Cs1 Ho1 S2 in R-3m
functional: r2SCAN+rVV10
average on-site IFC (Cs): 38 N/m
average on-site IFC (Ho): 134 N/m
average on-site IFC (S): 97 N/m

ordered Hf0.5Zr0.5O2 in P2_1, 4f7/2 core orbital of hafnium
functional: HSE06
binding energy relative to the valence band maximum: 13.63 eV

O7 Ru1 Y3 in Amm2
functional: r²SCAN
Ru–O nearest-neighbor distance: 1.91 Å
Y–O nearest-neighbor distance: 2.20 Å

CaCuO2 in Cmcm
functional: r²SCAN
one-dimensional r.m.s. amplitude of vibration of calcium atoms at 0 K: 0.047 Å
one-dimensional r.m.s. amplitude of vibration of copper atoms at 0 K: 0.040 Å
one-dimensional r.m.s. amplitude of vibration of oxygen atoms at 0 K: 0.059 Å